Simulation summary

When a freestanding (110)-oriented HfO2 thin film 8 cation layers thick, cut from the ferroelectric orthorhombic Pca2_1 phase (polar axis along c, 3 O per surface replaced by 2 F each, per 36 Å² cell) is calculated with r2SCAN+rVV10 (remark: not checked against measurements; it may have no barrier to the lower form; only metastable), the polar displacement in the film's middle as a share of the bulk's (along the bulk's direction) is 90 %, the polar displacement of the cations relative to the anions in the film's middle (in-plane magnitude) is 0.257 Å and the polar displacement of the cations relative to the anions in the film's middle (out-of-plane magnitude) is 0.000 Å. When a freestanding (010)-oriented ZrO2 thin film 6 cation layers thick, cut from the ferroelectric orthorhombic Pca2_1 phase (polar axis along c, 1 O per surface replaced by 2 F each, per 27 Å² cell) is calculated with r2SCAN+rVV10 (remark: not checked against measurements), the polar displacement in the film's middle as a share of the bulk's (along the bulk's direction) is 110 %, the polar displacement of the cations relative to the anions in the film's middle (in-plane magnitude) is 0.318 Å and the polar displacement of the cations relative to the anions in the film's middle (out-of-plane magnitude) is 0.000 Å. We ran r2SCAN+rVV10 on a freestanding (001)-oriented Hf0.5Zr0.5O2 thin film 3 cation layers thick, cut from the ferroelectric orthorhombic Pca2_1 phase (spontaneous polarization along c, Hf/Zr/Hf/Zr plane sequence, bare slab) (remark: not checked against measurements; it may have no barrier to the lower form; only metastable) and found that its polar displacement in the film's middle as a share of the bulk's (along the bulk's direction) is 40 %, its polar displacement of the cations relative to the anions in the film's middle (in-plane magnitude) is 0.021 Å and its polar displacement of the cations relative to the anions in the film's middle (toward the positive face) is 0.117 Å.